DFT results

When the electron-impact fragmentation of Sn(O)H gas into the cation SnH⁺ and the atomic anion O⁻ is calculated with r2SCAN-D4//ωB97X-D3(BJ) (remark: not checked against measurements), the thermochemical threshold energy at 0 K is 9.82 eV.

When an In atom (neighbours O at 2.12, 2.13, 2.14 and 2.16 Å; nearest metal Zn at 2.77 Å; 2.59 Å from the defect) at an O vacancy holding one H (charge 0; as H on metal; the missing O was bonded to 1 In, 1 Ga and 2 Zn; nearest metals Ga at 1.6 Å, Zn at 1.9 Å, In at 2.6 Å, Zn at 2.6 Å and Zn at 3.6 Å) in amorphous In-Ga-Zn oxide (In:Ga:Zn = 1:3:2) is calculated with r²SCAN (remark: a learned potential made the glass; it may ionize in a larger cell; this form is never the stable one in HSE06), the net s spin on the atom (in its PAW sphere) is 0.062 electrons, the net p spin on the atom (in its PAW sphere) is 0.047 electrons and the net d spin on the atom (in its PAW sphere) is 0.014 electrons.

We ran r²SCAN on Bi incorporated on the Hf sublattice (Bi<sub>Hf</sub>) in monoclinic hafnium oxide (M<sub>tot</sub> = 0 μ_B at q = +1, M<sub>tot</sub> = 1 μ_B at q = 0) (remark: one charge is never the lowest (negative U); this method missed its lab check) and found that its transition level above valence band (+1/0) is 1.38 eV and its transition level below conduction band (+1/0) is 3.21 eV.

We ran rev-vdW-DF2//r2SCAN+rVV10 on O<sub>2</sub> on clean anatase TiO<sub>2</sub>(101) (non-dissociative adsorption, θ = 0.86 nm⁻²) (remark: not checked against measurements) and found that its adsorption energy (negative if bound) is -0.17 eV.

When Ge incorporated on the Al sublattice (Ge<sub>Al</sub>) in wurtzite aluminum nitride (lowest formation energy configuration for each q) is calculated with r²SCAN (remark: not checked against measurements), the lowest principal value of the elastic dipole (positive if it expands the crystal) (charge +1, Fermi level at the valence band top) is -2.8 eV, the middle principal value of the elastic dipole (positive if it expands the crystal) (charge +1, Fermi level at the valence band top) is -2.8 eV and the highest principal value of the elastic dipole (positive if it expands the crystal) (charge +1, Fermi level at the valence band top) is 7.5 eV.

We ran ωB97M-V//ωB97X-D3(BJ) on gaseous Ta(NMe2)5 (name: pentakis(dimethylamido)tantalum (PDMAT)) (remark: not checked against measurements) and found that its vertical ionization energy is 7.14 eV and its adiabatic ionization energy is 6.26 eV.

When interstitial As in h-BN (space group P63/mmc) (with the pure elements as reservoirs) is calculated with rev-vdW-DF2 with HSE06 band edges (remark: a lower state may be missing; not checked against measurements), the formation energy with Fermi level in mid gap is 5.47 eV and the most stable charge with Fermi level in mid gap is 0.00 e.

When the reaction Ti(N(CH3)2)2* → Ti(N(CH3)2)* + N(CH3)2* on Si/Ti-terminated Ti5Si3(0001) is calculated with r2SCAN+rVV10//rev-vdW-DF2 (remark: this method puts whole depositions too far uphill; run without spin, with rev-vdW-DF2's change with spin added; the program warned about an electronic state), the reaction energy (each species adsorbed separately) is -0.06 eV.